Calculated properties

| compound | space group | system | functional | substitution energy [eV] |
|---|---|---|---|---|
| TaPO5 | C2/c, monoclinic | As-on-P substitution, 1 in 4 | PET-OMat-S (machine-learned potential) | 4.07 |